tetragonal CsLiZn2Te3 (P42/mmc) was studied in r²SCAN+rVV10, where its change of the mean refractive index with pressure equals 7.61 10⁻³ per GPa, its largest acousto-optic figure of merit for longitudinal sound equals 24.68 10⁻¹⁵ s³/kg and its largest Brillouin figure n⁷p²/ρv equals 499.4 10⁻⁹ m² s/kg.
rutile-type zirconium oxide was studied in r²SCAN+rVV10, where its change of the mean refractive index with pressure equals -0.08 10⁻³ per GPa, its largest stress-optic coefficient equals 14.5 per TPa, its largest acousto-optic figure of merit for longitudinal sound equals 0.98 10⁻¹⁵ s³/kg and its largest Brillouin figure n⁷p²/ρv equals 102.8 10⁻⁹ m² s/kg.
Pb2GeS4 (P21) was studied in r²SCAN+rVV10, where its change of the mean refractive index with pressure equals 83.34 10⁻³ per GPa, its largest stress-optic coefficient equals 78.8 per TPa, its largest acousto-optic figure of merit for longitudinal sound equals 381.23 10⁻¹⁵ s³/kg and its largest Brillouin figure n⁷p²/ρv equals 6956.7 10⁻⁹ m² s/kg.
Within r2SCAN meta-GGA, NaBiW2O8 (P-1) is found to have a change of the mean refractive index with pressure of 17.41 10⁻³ per GPa, a largest stress-optic coefficient of 15.58 per TPa, a largest acousto-optic figure of merit for longitudinal sound of 24.57 10⁻¹⁵ s³/kg and a largest Brillouin figure n⁷p²/ρv of 447.6 10⁻⁹ m² s/kg.
monoclinic Si3B4O12 (C2) was studied in r²SCAN+rVV10, where its change of the mean refractive index with pressure equals 14.98 10⁻³ per GPa, its largest stress-optic coefficient equals 6.10 per TPa, its largest acousto-optic figure of merit for longitudinal sound equals 9.84 10⁻¹⁵ s³/kg and its largest Brillouin figure n⁷p²/ρv equals 171.7 10⁻⁹ m² s/kg.
Within r²SCAN+rVV10, NbSbO4 (Pna21) is found to have a change of the mean refractive index with pressure of 13.68 10⁻³ per GPa, a largest stress-optic coefficient of 14.61 per TPa, a largest acousto-optic figure of merit for longitudinal sound of 21.57 10⁻¹⁵ s³/kg and a largest Brillouin figure n⁷p²/ρv of 1140 10⁻⁹ m² s/kg.
Within r2SCAN meta-GGA, cubic Lu3Al2B3O12 (Ia-3d) is found to have a change of the mean refractive index with pressure of 0.10 10⁻³ per GPa, a largest stress-optic coefficient of 1.47 per TPa, a largest acousto-optic figure of merit for longitudinal sound of 0.08 10⁻¹⁵ s³/kg and a largest Brillouin figure n⁷p²/ρv of 6.1 10⁻⁹ m² s/kg.
Within r²SCAN+rVV10, tetragonal Li3PbBi3ZnCl16 (P-4) is found to have a change of the mean refractive index with pressure of 12.57 10⁻³ per GPa, a largest stress-optic coefficient of 47.4 per TPa, a largest acousto-optic figure of merit for longitudinal sound of 12.22 10⁻¹⁵ s³/kg and a largest Brillouin figure n⁷p²/ρv of 291.4 10⁻⁹ m² s/kg.